MnFeO₃(OH) (Pc) | r²SCAN+rVV10 | largest atomic moment: 3.76 μB | magnetisation: 0.00 T | lead of parallel spins over the best other order: -118.5 meV per magnetic atom
Co₂VO₅ (C2/c) | HSE06 | largest atomic moment: 3.00 μB | magnetisation: 0.00 T